hR24-WB3 (space group R-3m) / PET-OMat-S (machine-learned potential) / E_f -0.26 eV atom⁻¹
Ba2H3Br (space group #164) / mBEEF / E_f -1.17 eV atom⁻¹
CuPt4Al5 (space group P4/m) / HSE12s+SOC / computed bandgap 0.00 eV
CaInGaTe4 (space group #82) / PBEsol (remark: without LO-TO splitting) / highest phonon wavenumber at q = 0 (without LO–TO splitting) 208 cm^-1
ZnGaAlSO3 (space group #1) / HSE06 / E_f -1.88 eV atom⁻¹
hexagonal MnCoGe (space group P63/mmc), +3% uniaxial strain along [11-20], other dimensions held / SevenNet-0 (machine-learned potential) / frequency of the lowest Γ-point optical mode (negative values denote imaginary frequencies) -69.84 cm^-1
Cu2GeS2Se (space group #44), -1% biaxial strain in the (001) plane / MACE-MPA-0 (machine-learned potential) / atomic volume 19.6 Å³/atom
MgZn3Te4 (space group Pm) / vdW-DF3-opt1 / atomic volume 29.1 Å³/atom